DFT results

According to r2SCAN+rVV10, the originally adsorbate-free (001) facet of anatase TiO2 after an uptake of 5.5 HBr per nm² (1.28 nm² surface cell) (remark: a rebuilt layer, which a real surface needn't reach; from a provisional projection; the starting surface has a lower form) has a mean ICOHP of the intact back bonds to Ti before the modification (surface O bonded to 1 H of the added atoms) of -4.80 eV and a mean ICOHP of the intact back bonds to Ti after the modification (surface O bonded to 1 H of the added atoms) of -3.22 eV.